{"compound": "NaLaMgTeO6", "space_group": "P21/m", "system": "holes", "method": "r2SCAN with spin–orbit coupling", "Seebeck coefficient (1e+18 cm⁻³ doping, 600 K) [μV K⁻¹]": 806, "Seebeck coefficient (1e+19 cm⁻³ doping, 600 K) [μV K⁻¹]": 607, "Seebeck coefficient (1e+20 cm⁻³ doping, 600 K) [μV K⁻¹]": 409, "Seebeck coefficient (1e+21 cm⁻³ doping, 600 K) [μV K⁻¹]": 216}
{"compound": "ordered Ba0.75Sr0.25Si2O2N2", "space_group": "P1, triclinic", "system": "electron carriers", "method": "r2SCAN with spin–orbit coupling", "Seebeck coefficient (1e+18 cm⁻³ doping, 600 K) [μV K⁻¹]": -582, "Seebeck coefficient (1e+19 cm⁻³ doping, 600 K) [μV K⁻¹]": -384, "Seebeck coefficient (1e+20 cm⁻³ doping, 600 K) [μV K⁻¹]": -186, "Seebeck coefficient (1e+21 cm⁻³ doping, 600 K) [μV K⁻¹]": -36}
{"compound": "Ag2CuS4Sb", "space_group": "I-42m, tetragonal", "system": "electron carriers", "method": "r2SCAN with spin–orbit coupling", "remark": "The undoped crystal's own electrons and holes change the coefficient by 10 μV/K or more up to 10¹⁸ per cm³ at 300 K, up to 10¹⁹ at 600 K and up to 10²⁰ at 900 K, and the second set's often at heavier doping and lower temperature too. Those values hang on the gap, and on giving electrons and holes the same relaxation time. r2SCAN usually makes a gap too narrow. HSE06 gives these bands a gap of 0.68 eV", "Seebeck coefficient (1e+18 cm⁻³ doping, 600 K) [μV K⁻¹]": -65, "Seebeck coefficient (1e+19 cm⁻³ doping, 600 K) [μV K⁻¹]": -109, "Seebeck coefficient (1e+20 cm⁻³ doping, 600 K) [μV K⁻¹]": -129}
{"compound": "lead(II) zirconate", "space_group": "Cm, monoclinic", "system": "positive charge carriers (holes)", "method": "r2SCAN with spin–orbit coupling", "Seebeck coefficient (1e+18 cm⁻³ doping, 600 K) [μV K⁻¹]": 643, "Seebeck coefficient (1e+19 cm⁻³ doping, 600 K) [μV K⁻¹]": 446, "Seebeck coefficient (1e+20 cm⁻³ doping, 600 K) [μV K⁻¹]": 260, "Seebeck coefficient (1e+21 cm⁻³ doping, 600 K) [μV K⁻¹]": 116}
{"compound": "Bi10O24Se3", "space_group": "C2, monoclinic", "system": "positive charge carriers (holes)", "method": "HSE06 with spin–orbit coupling", "remark": "The holes are so heavy that they may hop rather than move in bands, which the calculation assumes", "Seebeck coefficient (1e+18 cm⁻³ doping, 600 K) [μV K⁻¹]": 768, "Seebeck coefficient (1e+19 cm⁻³ doping, 600 K) [μV K⁻¹]": 569, "Seebeck coefficient (1e+20 cm⁻³ doping, 600 K) [μV K⁻¹]": 371, "Seebeck coefficient (1e+21 cm⁻³ doping, 600 K) [μV K⁻¹]": 173}
{"compound": "SrCl2·2H2O", "space_group": "C2/c, monoclinic", "system": "electron carriers", "method": "r2SCAN with spin–orbit coupling", "Seebeck coefficient (1e+18 cm⁻³ doping, 600 K) [μV K⁻¹]": -468, "Seebeck coefficient (1e+19 cm⁻³ doping, 600 K) [μV K⁻¹]": -274, "Seebeck coefficient (1e+20 cm⁻³ doping, 600 K) [μV K⁻¹]": -106}
{"compound": "F10HPPb2", "space_group": "P-1, triclinic", "system": "positive charge carriers (holes)", "method": "r2SCAN with spin–orbit coupling", "Seebeck coefficient (1e+18 cm⁻³ doping, 600 K) [μV K⁻¹]": 743, "Seebeck coefficient (1e+19 cm⁻³ doping, 600 K) [μV K⁻¹]": 545, "Seebeck coefficient (1e+20 cm⁻³ doping, 600 K) [μV K⁻¹]": 347, "Seebeck coefficient (1e+21 cm⁻³ doping, 600 K) [μV K⁻¹]": 156}
{"compound": "zinc tin antimonide", "space_group": "I-42d, tetragonal", "system": "positive charge carriers (holes)", "method": "r2SCAN with spin–orbit coupling", "remark": "The undoped crystal's own electrons and holes change the coefficient by 10 μV/K or more up to 10¹⁸ per cm³ at 300 K, up to 10¹⁹ at 600 K and up to 10²⁰ at 900 K, and the second set's often at heavier doping and lower temperature too. Those values, of which some even have their sign reversed, hang on the gap, and on giving electrons and holes the same relaxation time. r2SCAN usually makes a gap too narrow", "Seebeck coefficient (1e+18 cm⁻³ doping, 600 K) [μV K⁻¹]": -83, "Seebeck coefficient (1e+19 cm⁻³ doping, 600 K) [μV K⁻¹]": 162, "Seebeck coefficient (1e+20 cm⁻³ doping, 600 K) [μV K⁻¹]": 121}
{"compound": "Al2CaTe4", "space_group": "P4/nbm, tetragonal", "system": "electron carriers", "method": "HSE06 with spin–orbit coupling", "Seebeck coefficient (1e+18 cm⁻³ doping, 600 K) [μV K⁻¹]": -444, "Seebeck coefficient (1e+19 cm⁻³ doping, 600 K) [μV K⁻¹]": -257, "Seebeck coefficient (1e+20 cm⁻³ doping, 600 K) [μV K⁻¹]": -120}
{"compound": "F2NaNbO2", "space_group": "P2_1/c, monoclinic", "system": "positive charge carriers (holes)", "method": "HSE06 with spin–orbit coupling", "remark": "The holes are so heavy that they may hop rather than move in bands, which the calculation assumes", "Seebeck coefficient (1e+18 cm⁻³ doping, 600 K) [μV K⁻¹]": 818, "Seebeck coefficient (1e+19 cm⁻³ doping, 600 K) [μV K⁻¹]": 620, "Seebeck coefficient (1e+20 cm⁻³ doping, 600 K) [μV K⁻¹]": 421, "Seebeck coefficient (1e+21 cm⁻³ doping, 600 K) [μV K⁻¹]": 220}
{"compound": "barium calcium borate fluoride", "space_group": "Cm, monoclinic", "system": "electron carriers", "method": "r2SCAN with spin–orbit coupling", "Seebeck coefficient (1e+18 cm⁻³ doping, 600 K) [μV K⁻¹]": -510, "Seebeck coefficient (1e+19 cm⁻³ doping, 600 K) [μV K⁻¹]": -314, "Seebeck coefficient (1e+20 cm⁻³ doping, 600 K) [μV K⁻¹]": -136}
{"compound": "Ag2GeS3", "space_group": "Cc, monoclinic", "system": "electron carriers", "method": "HSE06 with spin–orbit coupling", "Seebeck coefficient (1e+18 cm⁻³ doping, 600 K) [μV K⁻¹]": -379, "Seebeck coefficient (1e+19 cm⁻³ doping, 600 K) [μV K⁻¹]": -192, "Seebeck coefficient (1e+20 cm⁻³ doping, 600 K) [μV K⁻¹]": -64}
{"compound": "GeI2La2", "space_group": "P-3m1, trigonal", "system": "positive charge carriers (holes)", "method": "HSE06 with spin–orbit coupling", "Seebeck coefficient (1e+18 cm⁻³ doping, 600 K) [μV K⁻¹]": 76, "Seebeck coefficient (1e+19 cm⁻³ doping, 600 K) [μV K⁻¹]": 511, "Seebeck coefficient (1e+20 cm⁻³ doping, 600 K) [μV K⁻¹]": 342, "Seebeck coefficient (1e+21 cm⁻³ doping, 600 K) [μV K⁻¹]": 177}
{"compound": "BeSe2Zn", "space_group": "I-42d, tetragonal", "system": "electron carriers", "method": "HSE06 with spin–orbit coupling", "Seebeck coefficient (1e+18 cm⁻³ doping, 600 K) [μV K⁻¹]": -516, "Seebeck coefficient (1e+19 cm⁻³ doping, 600 K) [μV K⁻¹]": -322, "Seebeck coefficient (1e+20 cm⁻³ doping, 600 K) [μV K⁻¹]": -159, "Seebeck coefficient (1e+21 cm⁻³ doping, 600 K) [μV K⁻¹]": -65}
{"compound": "Cu2MgS2Se2Si", "space_group": "Fmm2, orthorhombic", "system": "electron carriers", "method": "r2SCAN with spin–orbit coupling", "Seebeck coefficient (1e+18 cm⁻³ doping, 600 K) [μV K⁻¹]": -405, "Seebeck coefficient (1e+19 cm⁻³ doping, 600 K) [μV K⁻¹]": -216, "Seebeck coefficient (1e+20 cm⁻³ doping, 600 K) [μV K⁻¹]": -93}
{"compound": "CuKS", "space_group": "Pnma, orthorhombic", "system": "positive charge carriers (holes)", "method": "r2SCAN with spin–orbit coupling", "Seebeck coefficient (1e+18 cm⁻³ doping, 600 K) [μV K⁻¹]": 729, "Seebeck coefficient (1e+19 cm⁻³ doping, 600 K) [μV K⁻¹]": 530, "Seebeck coefficient (1e+20 cm⁻³ doping, 600 K) [μV K⁻¹]": 331, "Seebeck coefficient (1e+21 cm⁻³ doping, 600 K) [μV K⁻¹]": 121}
{"compound": "CsRb2PdF5", "space_group": "P4/mbm", "system": "electrons", "method": "HSE06 with spin–orbit coupling", "remark": "The electrons are so heavy that they may hop rather than move in bands, which the calculation assumes", "Seebeck coefficient (1e+18 cm⁻³ doping, 600 K) [μV K⁻¹]": -800, "Seebeck coefficient (1e+19 cm⁻³ doping, 600 K) [μV K⁻¹]": -602, "Seebeck coefficient (1e+20 cm⁻³ doping, 600 K) [μV K⁻¹]": -402, "Seebeck coefficient (1e+21 cm⁻³ doping, 600 K) [μV K⁻¹]": -197}
{"compound": "gallium orthotantalate", "space_group": "Cmmm, orthorhombic", "system": "positive charge carriers (holes)", "method": "r2SCAN with spin–orbit coupling", "Seebeck coefficient (1e+18 cm⁻³ doping, 600 K) [μV K⁻¹]": 662, "Seebeck coefficient (1e+19 cm⁻³ doping, 600 K) [μV K⁻¹]": 464, "Seebeck coefficient (1e+20 cm⁻³ doping, 600 K) [μV K⁻¹]": 271, "Seebeck coefficient (1e+21 cm⁻³ doping, 600 K) [μV K⁻¹]": 110}
{"compound": "O7Sc2Ti2", "space_group": "C2/m, monoclinic", "system": "positive charge carriers (holes)", "method": "HSE06 with spin–orbit coupling", "Seebeck coefficient (1e+18 cm⁻³ doping, 600 K) [μV K⁻¹]": 788, "Seebeck coefficient (1e+19 cm⁻³ doping, 600 K) [μV K⁻¹]": 590, "Seebeck coefficient (1e+20 cm⁻³ doping, 600 K) [μV K⁻¹]": 393, "Seebeck coefficient (1e+21 cm⁻³ doping, 600 K) [μV K⁻¹]": 202}
{"compound": "S3SnTi", "space_group": "Pnma, orthorhombic", "system": "positive charge carriers (holes)", "method": "HSE06 with spin–orbit coupling", "Seebeck coefficient (1e+18 cm⁻³ doping, 600 K) [μV K⁻¹]": 559, "Seebeck coefficient (1e+19 cm⁻³ doping, 600 K) [μV K⁻¹]": 364, "Seebeck coefficient (1e+20 cm⁻³ doping, 600 K) [μV K⁻¹]": 178, "Seebeck coefficient (1e+21 cm⁻³ doping, 600 K) [μV K⁻¹]": 41}
{"compound": "potassium hexafluorophosphate", "space_group": "R-3, rhombohedral", "system": "positive charge carriers (holes)", "method": "r2SCAN with spin–orbit coupling", "remark": "The holes are so heavy that they may hop rather than move in bands, which the calculation assumes", "Seebeck coefficient (1e+18 cm⁻³ doping, 600 K) [μV K⁻¹]": 836, "Seebeck coefficient (1e+19 cm⁻³ doping, 600 K) [μV K⁻¹]": 638, "Seebeck coefficient (1e+20 cm⁻³ doping, 600 K) [μV K⁻¹]": 440, "Seebeck coefficient (1e+21 cm⁻³ doping, 600 K) [μV K⁻¹]": 245}
{"compound": "Ba4InNbO8", "space_group": "Cmmm", "system": "holes", "method": "HSE06 with spin–orbit coupling", "Seebeck coefficient (1e+18 cm⁻³ doping, 600 K) [μV K⁻¹]": 763, "Seebeck coefficient (1e+19 cm⁻³ doping, 600 K) [μV K⁻¹]": 565, "Seebeck coefficient (1e+20 cm⁻³ doping, 600 K) [μV K⁻¹]": 372, "Seebeck coefficient (1e+21 cm⁻³ doping, 600 K) [μV K⁻¹]": 201}
{"compound": "B2CsO6Ta", "space_group": "Pmn2_1, orthorhombic", "system": "positive charge carriers (holes)", "method": "HSE06 with spin–orbit coupling", "Seebeck coefficient (1e+18 cm⁻³ doping, 600 K) [μV K⁻¹]": 790, "Seebeck coefficient (1e+19 cm⁻³ doping, 600 K) [μV K⁻¹]": 592, "Seebeck coefficient (1e+20 cm⁻³ doping, 600 K) [μV K⁻¹]": 393, "Seebeck coefficient (1e+21 cm⁻³ doping, 600 K) [μV K⁻¹]": 195}
{"compound": "CaTe2", "space_group": "I4/mcm, tetragonal", "system": "positive charge carriers (holes)", "method": "r2SCAN with spin–orbit coupling", "remark": "The undoped crystal's own electrons and holes change the coefficient by 10 μV/K or more up to 10¹⁸ per cm³ at 300 K, up to 10¹⁹ at 600 K and up to 10²⁰ at 900 K, and the second set's often at heavier doping and lower temperature too. Those values, of which some even have their sign reversed, hang on the gap, and on giving electrons and holes the same relaxation time. r2SCAN usually makes a gap too narrow. HSE06 gives these bands a gap of 0.58 eV", "Seebeck coefficient (1e+18 cm⁻³ doping, 600 K) [μV K⁻¹]": -27, "Seebeck coefficient (1e+19 cm⁻³ doping, 600 K) [μV K⁻¹]": 141, "Seebeck coefficient (1e+20 cm⁻³ doping, 600 K) [μV K⁻¹]": 111}